{"compound": "gas-phase dissociative ionization e⁻ + ZnMe(SMe) → ZnMe + SMe⁺ + 2 e⁻", "method": "PBE0-D3(BJ)//ωB97X-D3(BJ)", "remark": "not checked against measurements", "thermodynamic threshold (T = 0 K) [eV]": 12.42}
{"compound": "neutral loss of NH2 on electron ionization of gaseous SnF(NH2)3 (products: SnF(NH2)2⁺ + NH2 + 2 e⁻)", "method": "ωB97M-V//ωB97X-D3(BJ)", "remark": "not checked against measurements", "thermodynamic threshold (T = 0 K) [eV]": 10.68}
{"compound": "the gas-phase ion-pair formation e⁻ + MgCl(OH) → MgCl⁺ + OH⁻ + e⁻", "method": "B2GP-PLYP-D3(BJ)//ωB97X-D3(BJ)", "remark": "not checked against measurements", "thermodynamic threshold (T = 0 K) [eV]": 10.60}
{"compound": "gas-phase reaction e + CHFClBr → CFClBr + H⁺ + 2e", "method": "CCSD(T)//ωB97X-D3(BJ)", "thermodynamic threshold (T = 0 K) [eV]": 17.73}
{"compound": "gas-phase dissociative ionization e⁻ + SiCl(OEt) → SiCl⁺ + OEt + 2 e⁻", "method": "CCSD(T)//ωB97X-D3(BJ)", "remark": "not checked against measurements; a structure keeps a stray imaginary mode", "thermodynamic threshold (T = 0 K) [eV]": 12.15}
{"compound": "the gas-phase dissociative ionization e⁻ + As(iPr)Cl2 → As(iPr)Cl + Cl⁺ + 2 e⁻", "method": "B2GP-PLYP-D3(BJ)//ωB97X-D3(BJ)", "remark": "not checked against measurements", "thermodynamic threshold (T = 0 K) [eV]": 16.17}
{"compound": "gas-phase ion-pair formation e⁻ + BH2(NEtMe) → BH2⁻ + NEtMe⁺ (rearranged) + e⁻", "method": "r2SCAN-D4//ωB97X-D3(BJ)", "remark": "not checked against measurements; a ground state's spin is unsure", "thermodynamic threshold (T = 0 K) [eV]": 10.16}
{"compound": "dissociative electron ionisation of isolated Ga(OH)3 (products: Ga(OH)2, OH⁺, 2 e⁻)", "method": "ωB97M-V//ωB97X-D3(BJ)", "remark": "not checked against measurements", "thermodynamic threshold (T = 0 K) [eV]": 17.27}